DFT results

[HSE06] In3GaP2Sb2 [No. 6] (remark: doubtful: it includes the strain energy of another functional's geometry): formation energy = -0.18 eV per atom
[MS1] Co2Si-type dinickel germanide (remark: doubtful: it includes the strain energy of another functional's geometry): formation energy = -0.33 eV per atom; vs measured: formation enthalpy = -111 kJ/mol
[RPA@r2SCAN] H2CdF4 [C2/m] (remark: doubtful: it includes the strain energy of another functional's geometry): formation energy = -1.87 eV per atom
[PBEsol] AlIn5P6 [No. 157]: formation energy = -0.26 eV per atom
[r2SCAN] HfTi2S4Se2 [No. 164] (remark: doubtful: it includes the strain energy of another functional's geometry): formation energy = -1.55 eV per atom
[r2SCAN] Sn3ZnTe4 [No. 166]: formation energy = -0.23 eV per atom
[PBEsol] Hf3Cr5 [No. 65] (remark: doubtful): formation energy = 0.24 eV per atom
[PET-OMAD-S (machine-learned potential)] Hg2GeSiAs4 [Aem2]: formation energy = 0.05 eV per atom